Calculated properties

The V_N–V_Si pair in β-Si3N4 [P63/m] (charge +1, spin 1, on the N site with 3 Si at a mean 1.73 Å, about C1 symmetry, nucleus: N with 2 Si at 1.69 to 1.70 Å, with the most spin) was studied in DD-PBE0 on HSE06 geometries, where its isotropic ¹⁴N hfcc equals 20.5 MHz, its axial part b of the ¹⁴N hyperfine interaction (A∥ = a_iso + 2b) equals 18.1 MHz, its ¹⁴N NQCC equals 5.16 MHz and its Voronoi atomic spin population ρ equals 0.806 electrons.

Within DFT (r2SCAN), a free-standing 1.17 nm thick (110) film of Ta [Im-3m] (5 atomic layers, with 6.5 O atoms/nm² adsorbed in an ordered layer on the top face, 300 K, current along [1-1-1]) (remark: not checked against measurements) is found to have a ballistic conductance normalised to width of 15.0 G₀/nm, a ballistic Landauer conductance per cross-sectional area G/A of 0.996 ×10¹⁵ S/m², a ballistic conductance per unit area normalised by its bulk value of 0.584, an electrical conductivity normalized to the bulk value for the same constant relaxation time of 0.334 and a fraction of the adsorbate-free film's ballistic conductance along the same lattice direction of 0.810.

The reaction Hthd → C11H19O2* + H* (by C-H scission, with the H going to the surface's N; Hthd = 2,2,6,6-tetramethyl-3,5-heptanedione (enol)) on bare TiN(100) (1.78 nm² cell) was studied in RPBE//r2SCAN+rVV10 (remark: r2SCAN+rVV10 missed its lab check on barriers), where its transition-state energy relative to the adsorbed state equals 1.75 eV and its TS energy relative to separated reactants equals 2.29 eV.

Within r2SCAN-D4//ωB97X-D3(BJ), gaseous RuI4⁺ (doublet, cation of: ruthenium tetraiodide) is found to have a ΔE_elec (quartet − doublet) of 0.21 eV.

Within DFT (LDA), monoclinic (P21/c) HfO2 with La on 6.25% of the cation sites and Nb on 6.25% of the cation sites (clamped to the polar phase's (001) plane at +2% biaxial strain, in its own lowest orientation, one quasi-random Hf28La2Nb2O64 cell) (remark: not checked against measurements) is found to have an average clamped static dielectric constant of 19.5, a clamped static ε⊥ with the long axis and the twofold axis in-plane of 22.6, a mean electronic dielectric constant of 5.09, a lowest principal clamped static permittivity ε^S of 15.9, an intermediate principal component of the static permittivity tensor (clamped) of 19.6 and a largest principal low-frequency dielectric constant, clamped (fixed strain) of 22.9.

the reaction of Co(tmeda)Cl2* with AlH(CH3)2* to form Co(tmeda)Cl* and AlH(CH3)2Cl* on Al/Co-terminated CoAl(110) (tmeda: tetramethylethylenediamine) was studied in rev-vdW-DF2 (remark: this method puts whole depositions too far uphill), where its reaction energy for separately adsorbed reactants and products equals -0.42 eV.

A Zn atom (bonded to 4 O at 1.89 to 2.03 Å) in InGaZnO4 (amorphous, quench rate = 270 K/ps) (defect-free, quenched sample 6) was studied in DFT (r2SCAN) (remark: such values missed their lab check; a learned potential made the glass), where its ⁶⁷Zn C_Q equals -19.6 MHz and its η (EFG) equals 0.80.

an adlayer of Cp on Si-terminated Mo3Si(110) (1.35 nm² cell) was studied in rev-vdW-DF2, where its φ (coverage 0.7 nm⁻²) equals 4.40 eV, its average Bader charge per adsorbate at a coverage of 0.7 nm⁻² equals -0.52 e, its φ (coverage 1.5 nm⁻²) equals 4.22 eV, its average Bader charge per adsorbate at a coverage of 1.5 nm⁻² equals -0.54 e, its φ (coverage 2.2 nm⁻²) equals 3.98 eV and its average Bader charge per adsorbate at a coverage of 2.2 nm⁻² equals -0.84 e.

Within r2SCAN ΔSCF on r2SCAN+rVV10 geometries, a C atom (in C5CrO5; bonded to O and Cr, and to 2 Ru of the surface) of reacted Cr(CO)6 (split into C5CrO5 (on Al and Ru) and CO (on Al and Ru)) on bare (110) face of RuAl (coverage 1.00 per nm²) (remark: not checked against measurements; other products may be lower) is found to have a ΔBE(C 1s) vs. C bonded to O and Cr in Cr(CO)6(g), bare-surface work function added of -3.62 eV, an initial-state part of the C 1s shift (relative to C bonded to O and Cr in gaseous Cr(CO)6, after adding the adsorbate-free surface's work function) of -0.46 eV and a final-state (screening) part of the C 1s shift (relative to C bonded to O and Cr in gaseous Cr(CO)6, after adding the adsorbate-free surface's work function) of -3.16 eV.

Vacancy-assisted copper migration in hexagonal Ta2AlC [P63/mmc] (on Al's site, paired with a vacancy of Al) was studied in HSE06 on r2SCAN geometries (remark: not checked against measurements; a hybrid on so coarse a k-mesh is unreliable in a metal; activation energies built on it missed their lab check), where its activation energy for migration within the (001) plane equals 0.71 eV.

Within transition-state theory on optB88-vdW//r2SCAN+rVV10, the reaction Si2H6 → SiH2(SiH3)* + H* (opening one of the surface's Si-Si bonds) on H-terminated Si(110) (one H per top-layer Si atom) (1.25 nm² cell, gas at 10 Pa) (remark: r2SCAN+rVV10 missed its lab check on sticking probabilities; the product can fall back, so it assumes a further step that takes 1 s; with estimated vibrations) is found to have a log10 of the net rate per site in s⁻¹ at 150 °C, ignoring competing reactions of -25.5, a log10 of the net rate per site in s⁻¹ at 250 °C, ignoring competing reactions of -20.5, a log10 of the net rate per site in s⁻¹ at 350 °C, ignoring competing reactions of -18.3 and a log10 of the net rate per site in s⁻¹ at 450 °C, ignoring competing reactions of -17.4.

the gas-phase reaction Sn(nPr)4 → Sn(nPr)3 + nPr was studied in r2SCAN-D4//PBE0-D3(BJ), where its enthalpy of bond dissociation at 298 K equals 246.9 kJ/mol.

The reaction In* + 3 F* + 2 SiH4(g) → In vacancy + InH2F(g) + 2 SiH3F(g) at a top In atom (originally bonded to 6 F) on (01-12) InF3 surface (1.17 nm² cell) was studied in rev-vdW-DF2//r2SCAN+rVV10 (remark: r2SCAN+rVV10 missed its lab check on which materials etch), where its ΔE_overall per atom removed equals 2.60 eV.

polar orthorhombic (Pca21) Hf0.5Zr0.5O2 with Ga on 6.25% of the cation sites and compensating vacancies on 1.56% of the O sites ((001) film at +1% biaxial strain, one quasi-random Hf15Zr15Ga2O63 cell, single domain, axis 1 the long one and 3 along the polarization as counted from fluorite) was studied in DFT (PBEsol) (remark: not checked against measurements), where its C11 equals 285 GPa, its C22 equals 360 GPa, its C33 equals 363 GPa, its C23 equals 121 GPa, its C13 equals 92 GPa and its C12 equals 102 GPa.

An O atom (bonded to 1 In and 3 Zn; 4.00 Å from the defect) at interstitial H (charge -1; as a hydroxyl; nearest metals Zn at 2.3 Å, Zn at 2.4 Å, In at 2.7 Å, Zn at 2.7 Å and Zn at 2.8 Å) in amorphous In-Zn oxide (In:Zn = 1:3) was studied in LAK on r2SCAN geometries (remark: such values missed their lab check; a learned potential made the glass; it may ionize in a larger cell; metals trap two of the electrons, and in HSE06 such forms are almost never as stable as charge +1), where its ¹⁷O quadrupole coupling C_Q (eQV_zz/h) equals 3.10 MHz.

Within transition-state theory on optB88-vdW//r2SCAN+rVV10, HfCl4 adsorbed on a full inhibitor layer of hexanethiol (bound by HexSH → C6H13S* + ½ H2; 5.7 per nm²), less one molecule per cell, on bare Ru(0001) (1.57 nm² cell, gas at 10 Pa) (remark: not checked against measurements; with estimated vibrations) is found to have a log10 θeq of the intact molecule at 250 °C, neglecting reactions of -6.9.

[Si(C3H5O3)(OH)3](aq) (tetrahedral, singlet, ligand bound by 1 alcohol O, protonated at carboxyl O; ligand, in any protonation state: L-lactate) was studied in ωB97M-V/SMD//B3LYP-D4 with no outer waters, where its Si IAO atomic charge equals 1.96 e, its intrinsic atomic orbital charge on the L-lactate ligand equals -0.47 e, its average IAO charge per hydroxide ligand equals -0.49 e and its maximum hydrogen IAO charge equals 0.434 e.

the cleavage of adsorbed C2H2 into 2 surface-bound CH fragments on the silicon-terminated (011) surface of PtSi (unit cell with b < a < c) was studied in harmonic transition-state theory on r2SCAN+rVV10//rev-vdW-DF2 (remark: the same calculation in rev-vdW-DF2 missed its lab check on barriers; the surface itself rearranges), where its decadic logarithm of the forward rate coefficient in s⁻¹ at 200 °C equals -18.1, its decadic logarithm of the forward rate coefficient in s⁻¹ at 300 °C equals -12.7, its decadic logarithm of the forward rate coefficient in s⁻¹ at 400 °C equals -8.9, its lg(k_rev/s⁻¹) at 300 °C, site-normalised, unit coverages equals 3.4 and its base-10 logarithm of the reactive sticking coefficient at 300 °C equals -7.4.

the reaction IrCl(CO)3* + Si* → Ir(CO)3* + SiCl* on Si-terminated IrSi(011) (axes b < a < c) was studied in r2SCAN+rVV10//rev-vdW-DF2 (remark: the same calculation in rev-vdW-DF2 missed its lab check), where its reaction barrier referenced to the separately adsorbed reactants equals 0.90 eV.

An In atom (neighbours O at 2.18, 2.19, 2.20, 2.21, 2.24 and 2.27 Å; nearest metal Ga at 2.98 Å; 5.17 Å from the defect) at an O vacancy (charge +1; the missing O was bonded to 1 In and 2 Ga; nearest metals Ga at 1.8 Å, Ga at 2.3 Å, In at 3.3 Å, In at 3.3 Å and Ga at 3.5 Å) in a-In–Ga–Zn–O with cation ratio In:Ga:Zn = 1:2:1 was studied in HSE06 on r2SCAN geometries (remark: not checked against measurements; a learned potential made the glass; this method's Ga and In couplings were 30 to 70% too small in two measured radicals; the isotropic part lacks core polarization; this form is never the stable one in HSE06), where its isotropic hyperfine constant A_iso of ¹¹⁵In equals 40.7 MHz, its ¹¹⁵In hyperfine coupling tensor principal component (smallest in magnitude) equals 39.9 MHz, its ¹¹⁵In hyperfine interaction along the principal axis of second-strongest coupling equals 40.0 MHz and its ¹¹⁵In hyperfine coupling tensor principal component (largest in magnitude) equals 42.2 MHz.

One CO molecule in hydrogen-free a-SiOC containing 9 at.% carbon (Si42C10O64 cell) (at one cell's bottleneck, in a ring of 12 Si, 1 C and 11 O atoms, centred 2.84 Å from the nearest atom of the undisturbed glass, closest contact C to O 2.85 Å) was studied in r2SCAN+rVV10 (remark: the glass is a bond-switching model; for the intact gas, which may also react with the glass), where its site-to-site jump distance across the barrier equals 5.9 Å, its largest net host-atom displacement for the hop across the barrier equals 0.0 Å, its saddle-point energy of that single hop relative to its higher-energy endpoint (lower-precision settings) equals 0.11 eV and its single-hop migration barrier from the deeper site (coarser settings) equals 0.18 eV.

A surface O atom (bonded to 2 H and Zr; accepting an H bond from O, donating an H bond to O; 0.7 Å above the adsorbate-free surface's top heavy atom) beside reacted H2O2 (split into HO2 (on Zr) and H (on O)) on hydroxylated m-ZrO2(-111) at a bridging OH coverage of 4.5 nm⁻² (coverage 0.75 per nm²) was studied in r2SCAN on r2SCAN+rVV10 geometries (remark: other products may be lower), where its Bader charge on O in the ground state equals -1.31 e and its QTAIM charge of O in the presence of the core hole, including the hole's charge equals -0.82 e.

one nitrogen atom introduced into the amorphous Ru50Ta50 structure (mean over cells, at the most stable site) was studied in DFT (r2SCAN) (remark: a learned potential made the glass), where its distance from N to the nearest host atom equals 2.05 Å and its coordination number of N equals 5.3.

Within r2SCAN on r2SCAN+rVV10 geometries, a surface Co atom (bonded to 6 Si, and to C of the adsorbate; 0.5 Å below the adsorbate-free surface's top heavy atom) beside reacted CF2 (split into CF (on Co and Si) and F (on Si)) on clean CoSi2(111) surface with Si–Co–Si trilayer termination (coverage 0.91 per nm²) (remark: other products may be lower) is found to have a Bader charge on Co in the ground state of -0.60 e and a QTAIM charge of Co in the presence of the core hole, including the hole's charge of -0.42 e.